Calculated properties

We ran HSE06 on a defect pair of a Zr-on-Si substitution and interstitial K in α-quartz SiO2 in P3221 (minimum-energy configuration at every charge state) (remark: depends on the cell's size; not checked against measurements) and found that its lowest of the three principal elastic dipole components, charge +1, Fermi level pinned to the VBM (positive = lattice dilation) is 3.9 eV, its P_2 (principal elastic dipole components ordered P_1 ≤ P_2 ≤ P_3, positive = expansive), q = +1, E_F = E_VBM is 9.4 eV and its largest principal elastic dipole component, q = +1, Fermi level referenced to and set at the VBM (positive sign for lattice dilation) is 17.2 eV.
When a single adatom of Ti at a step of type A (square microfacet) on Rh(111) is calculated with transition-state theory on PBEsol (remark: the same calculation in r2SCAN+rVV10 missed its lab check on barriers), the terrace hopping rate per path at 25 °C is 1.7e+07 s⁻¹, the terrace hopping rate per path at 100 °C is 2e+08 s⁻¹, the terrace hopping rate per path at 250 °C is 3.1e+09 s⁻¹ and the terrace hopping rate per path at 400 °C is 1.5e+10 s⁻¹.
We ran r2SCAN on Ni on Y's site in rhombohedral YOF in R-3m and found that its Bader charge on Ni for defect charge state q = +2 is 1.48 e, its Bader charge on Ni for defect charge state q = 0 is 1.49 e, its Bader charge on Ni for defect charge state q = -1 is 1.28 e, its Bader charge on Ni for defect charge state q = -2 is 0.70 e and its Bader charge on Ni for defect charge state q = -3 is 0.16 e.
We ran HSE06 on defect complex of an oxygen vacancy and an added hydrogen atom near the a-La2O3/a-SiO2 heterointerface (2.4 Å into the a-La2O3 from interface 1) (remark: one site in one model; a lower structure may be missing; the passivant doesn't stay bonded at the defect; an unsure charge correction; its depth differs with its charge; not checked against measurements) and found that its binding energy of H relative to interstitial H at 5.5 Å into the amorphous La2O3, positive for bound, E_F at the a-La2O3 VBM is -0.03 eV.
When a defect pair of a Mg-on-B substitution and a Si-on-B substitution in cubic B1 N1 in F-43m (charge +1, spin 1/2, about Cs symmetry, nucleus: N with 4 B at 1.56 to 1.57 Å, 2.32 Å from the atom with the most spin) is calculated with HSE06, the l = 1 component of the spin population in the atom's PAW sphere is 0.059 electrons.
We ran HSE06 ΔSCF on r2SCAN geometries on an In atom (neighbours O at 2.07, 2.07, 2.20, 2.28, 2.28 and 2.53 Å; nearest metal In at 3.02 Å) in amorphous In-Ga-O with In:Ga = 1:2 (non-defective cell, melt-quench realization 8) (remark: not checked against measurements; a learned potential made the glass) and found that its In 3d BE shift vs. mean In BE of the defect-free film is 0.48 eV.
When Cl on O's site in amorphous InGaZnO4 of low density (5.24 g/cm³) (mean over sites) is calculated with r2SCAN (remark: a learned potential made the glass; not checked against measurements; only 4 of 8 sites gave a value; a lower hop is often missed; one hop doesn't show how mobile it is; the sites that gave a value needn't be typical), the lowest barrier to a single site-to-site hop of Cl, q = +1 is 1.41 eV.
When Nb migration by the interstitial mechanism in TiSi in Pnma (axes b < c < a) is calculated with optB86b-vdW on r2SCAN geometries (remark: not checked against measurements), the relative energy of the true interstitial configuration, referenced to the most stable configuration with the atom on a host site is 0.70 eV.
When yttrium-doped HfO2 in the polar Pca2_1 phase, Y on 6.25% of cation sites with compensating V_O on 1.56% of O sites ((111) film, -2% biaxial strain, Hf30Y2O63 SQS cell, homogeneous polarization switching via the tetragonal phase) is calculated with r2SCAN (remark: the same calculation in r2SCAN+rVV10 missed its lab check; real films switch at far lower fields), the E_c (intrinsic, max. path slope, forward) is 12.0 MV/cm and the theoretical intrinsic coercivity from the steepest slope of the polarization-reversal path, backward is 10.4 MV/cm.
We ran HSE06 on hydrogen interstitial (H_i) in amorphous In-Ta oxide with In:Ta = 5:1 (mean over 6 sites with 3 In around the hydroxyl's O) (remark: a learned potential made the glass; not checked against measurements) and found that its E_m,min for one proton hop to another O, q = +1 is 0.60 eV.
We ran r2SCAN on a defect pair of a Zr-on-Hf substitution and interstitial H in orthorhombic Hf1 O2 in Pca21 (charge +1, C1 symmetry, atom: the defect's H, with 1 O, 1 Zr and 1 Hf as neighbours) and found that its H...O separation to the closest acceptor toward which the O-H bond is directed is 1.98 Å, its donor–acceptor distance d(O···O) for the closest acceptor faced by O–H is 2.71 Å and its θ(O-H...O) to the closest acceptor in front of the O-H bond is 130 deg.
When a defect pair of a Sc-on-Hf substitution and a Si-on-Hf substitution in ordered Hf0.5Zr0.5O2 in Pc (ferroelectric orthorhombic phase with alternating (001) planes of Hf and Zr, q = -1) is calculated with r2SCAN, the net Bader charge of one zirconium atom located 2.8 Å from the centre of the defect is 2.66 e, the net Bader charge of one oxygen atom located 3.1 Å from the centre of the defect is -1.34 e, the net Bader charge of one oxygen atom located 3.2 Å from the centre of the defect is -1.30 e, the Bader charge on a single O atom at 3.5 Å from the defect centre, the lower of 2 distinct values there is -1.51 e, the Bader charge of one O atom 3.5 Å from the defect center (higher value of the 2 types at that distance) is -1.31 e and the Bader charge on a single O atom at 3.7 Å from the defect centre, the lower of 2 distinct values there is -1.33 e.
We ran r2SCAN+rVV10//rev-vdW-DF2 on dissociation of adsorbed Si2H6 into SiH3SiH2* and H* on Si-terminated WSi2(112) (tetragonal phase) bearing 4.0 N(CH3)2 per nm² (cell cross-section 1.24 nm^2) (remark: the same calculation in rev-vdW-DF2 missed its lab check on clean surfaces' barriers) and found that its activation barrier relative to the adsorbed reactant is 0.62 eV, its activation energy of the reverse reaction from the separately adsorbed products is 1.42 eV, its E_TS − E(gas-phase reactant) is 0.27 eV and its coverage-induced shift of the transition-state energy from its clean-surface value, both relative to the gas phase is 0.35 eV.
When gaseous TeH(OMe) (name: hydrido(methoxo)tellurium) is calculated with binary-encounter-Bethe (BEB) theory on G0W0 levels//ωB97X-D3(BJ) (remark: not checked against measurements), the k_ion (Maxwellian electrons, k_BT = 2 eV) is 5.7e-16 m³/s, the k_ion (Maxwellian electrons, k_BT = 3 eV) is 3.6e-15 m³/s, the k_ion (Maxwellian electrons, k_BT = 5 eV) is 1.9e-14 m³/s and the k_ion (Maxwellian electrons, k_BT = 10 eV) is 8.4e-14 m³/s.
When the step Ru(CH2CHCHCH2)(CO)3* + O* → Ru(CO)3* + CH2CHCHCH2O* on Ru(0001) with a preadsorbed O coverage of 10.1 nm⁻² (cell cross-section 1.59 nm^2) is calculated with harmonic transition-state theory on r2SCAN+rVV10//rev-vdW-DF2 (remark: the same calculation in rev-vdW-DF2 missed its lab check on clean surfaces' barriers; a ligand is bound by another atom than usual; the barrier may be too low, as DFT didn't follow the whole path; a lower path may have been missed; only an estimate, as no saddle converged; may be too fast, as any rise to the separated fragments isn't counted), the log10 of the forward rate constant in site⁻¹ s⁻¹ at 200 °C and unit coverages is -11.5, the log10 of the forward rate constant in site⁻¹ s⁻¹ at 300 °C and unit coverages is -6.7 and the log10 of the forward rate constant in site⁻¹ s⁻¹ at 400 °C and unit coverages is -3.4.
We ran rev-vdW-DF2//r2SCAN+rVV10 on the reaction O(g) → O(surface) on initially bare Au(111), after adsorbing 13.7 O per nm² (0.87 nm² cell) (remark: r2SCAN+rVV10 missed its lab check; a rebuilt layer, which a real surface needn't reach) and found that its avg. reaction energy, zero to current coverage is -3.21 eV.